DFT results

hydroxylated monoclinic HfO2(-111), with 2.3 terminal OH and 2.3 bridging OH per nm², surface Hf atom (bonded to 6 O, and to O of the adsorbate; 1.8 Å below the adsorbate-free surface's top heavy atom) beside intact adsorbed SiMe3(OH), coverage 0.76 per nm² by r2SCAN on r2SCAN+rVV10 geometries → Bader effective charge of hafnium in the ground state 2.68 e, final-state Bader charge of Hf, including the core-hole charge 2.82 e